With DFT-r2SCAN, we obtain for Ga₄NP₂As (space group I4̄2m) a computed band-gap energy of 1.1 eV. Calculations on Mg₄SrBaAs₄ (space group C2/m) with DFT-PBEsol yield a computed band-gap energy of 1.1 eV.